{"compound": "Cu2GaAlS4", "space_group": "I-4", "method": "r2SCAN", "density [g/cm³]": 3.96, "signed distance to the hull of all other phases (positive above) [meV/atom]": 1, "atomization energy per atom [eV per atom]": 4.09}